[r2SCAN] HfNbSi2N5 (R3m): mass density = 6.68 g/cc, E_coh = 6.44 eV/atom
[r2SCAN+rVV10] ZnBeTe2 (Pna21): shear modulus μ = 33 GPa, elastic modulus (E) = 82 GPa
[r2SCAN+rVV10] chalcopyrite CuGaTe2 (I-42d): donor level depth EC − ED (hydrogenic model) = 6.1 meV, aB* of a hydrogen-like donor = 88.8 Å, static relative permittivity εr screening a point charge = 13.3
[r2SCAN] As2Cd3GeS2 (P-4m2), (001) face: γ_surf = 0.57 J m-2
[r2SCAN] CsInO2 (I-42d), (101) face: γ_surf = 0.72 J m-2
[r2SCAN] Li4HgGe2O7 (Cc): mass density = 5.04 g/cc, energy above the convex hull of competing phases = 29 meV per atom, E_coh = 4.32 eV/atom
[r2SCAN] BaCd3S4 (P2/c): magnetization M = 0.00 μB per atom
[r2SCAN+rVV10] ZnSnN2 (P31m), (11-20) surface: γ_surf = 1.56 J m-2
[r2SCAN+rVV10] Ga4In2S9 (Cmc2_1), (010) face: semi-local DFT ionization potential (IP) = 6.90 eV, semilocal EA = 4.72 eV
[PBEsol] Mg24Pt16Zn9 (R3m): shear modulus μ = 37 GPa, elastic modulus (E) = 99 GPa
[r2SCAN+D4] Rh2Te6Ti (P-31m): calculated VBM–CBM gap = 0.00 eV
[r2SCAN] Si2Ta3W (Fmm2), (130) face: vacuum work function = 4.36 eV
[r2SCAN+rVV10] BaCa4Te5 (R-3m), neutral Te vacancy: change in total cell magnetization due to one vacancy = 0.93 μB
[r2SCAN+D4] Sb4Te (C2/m): magnetization M = 0.00 μB per atom
[RPBE] AlPt2Zn (I4/mmm), (112) face (remark: on (112), C next to Pt, O to Al and Zn): Ea(CO2(g) dissociative adsorption, RPBE) = 0.68 eV, RPBE transition-state energy for CO2 dissociation = 0.68 eV, E_ads(dissociated CO2, adjacent fragments, RPBE) = 0.46 eV
[G0W0 from r2SCAN] Na2Pb2Se2Te (R-3m), start: r²SCAN: minimum over k of Ec(k) − Ev(k) in r2SCAN-based G0W0 = 2.12 eV, minimum direct gap minus fundamental gap from G0W0 on top of r2SCAN = 0.00 eV